Computed values

1. Ta2C [P-3m1], O trapped at a vacancy of Ta, O next to 5 Ta and 1 C, host C displaced off the lattice sites: r²SCAN+rVV10 on rescaled r²SCAN geometries (remark: not checked against measurements) binding energy of interstitial oxygen to the vacancy excluding ZPE (positive for attraction) 1.48 eV, zero-point-corrected vacancy binding energy E_bind of interstitial O (ZPE from r2SCAN, positive when binding is favorable) 1.53 eV
2. nickel monosilicide (NiSi) [No. 62], O trapped at a vacancy of Ni, O next to 3 Si: PBEsol on rescaled r²SCAN geometries (remark: not checked against measurements) binding energy of interstitial oxygen to the vacancy excluding ZPE (positive for attraction) 2.13 eV, zero-point-corrected vacancy binding energy E_bind of interstitial O (ZPE from r2SCAN, positive when binding is favorable) 2.13 eV